Simulation summary

[PBE] ordered MgS₀.₅Se₀.₂₅Te₀.₂₅ (P3m1), biaxially strained by -4.5% in the (0001) plane, cell otherwise fixed (remark: doubtful): mean high-frequency relative permittivity = 4.743, direction-averaged n(0) = 2.178
[PET-OMat-S (machine-learned potential)] ordered MgTe₀.₂₅Se₀.₇₅ (P-43m): formation enthalpy = -1.14 eV/atom